## bare TiN(100) slab, reaction [C3H4F3S]* + MoO2Cl2 → Cl* + [C3H4F3S]MoO2Cl at a full inhibitor layer of CF3C2H4SH (bound by CF3C2H4SH → C3H4SF3* + ½ H2; 5.6 per nm²), lateral cell area: 1.78 nm²
r2SCAN+rVV10 results
remark: not checked against measurements; in the adsorbed product the ligand only bridges to the surface; other bonds change too
ΔE_rxn (separated reactants → adsorbed products): -0.79 eV

## amorphous HfO2 surface bearing 6.7 OH groups per nm², HfCl4 adsorbed on a full inhibitor layer of methanethiol (bound by MeSH + OH* → CH3S* + H2O; 3.3 per nm²), less one molecule per cell,, in-plane cell area 1.19 nm², pressure of the gas 10 Pa
transition-state theory on r2SCAN+rVV10 results
remark: not checked against measurements; one patch of a glass that a learned potential made; with estimated vibrations
log10(equilibrium coverage) of the molecularly adsorbed species at 250 °C, as a fraction of sites and with reactions neglected: 0.0

## clean Cu(100) surface, tricarbonyl(trimethylenemethane)ruthenium adsorbed on a full inhibitor layer of (dimethylamino)trimethylsilane (bound by SiMe3(NMe2) → SiC5H14N* + ½ H2; 2.0 per nm²), less one molecule per cell,, lateral cell area: 1.01 nm²
r2SCAN+rVV10 results
remark: not checked against measurements
molecular E_ads, negative for exothermic adsorption: -1.50 eV

## amorphous SiO2 with 4.1 OH per nm², reaction [C6H5O]* + MoCl5 → Cl* + [C6H5O]MoCl4 at a full inhibitor layer of phenol (bound by phenol + OH* → C6H5O* + H2O; 4.1 per nm²), 1.45 nm² cell
rev-vdW-DF2//r2SCAN+rVV10 results
remark: not checked against measurements; one patch of a glass that a learned potential made; the slab has a lower form
ΔE‡ relative to the separated reactants: 2.13 eV
ΔE‡ (from the adsorbed state): 2.74 eV
ΔE_rxn (separated reactants → adsorbed products): 0.33 eV
E(separated products) − E(separated reactants): 0.61 eV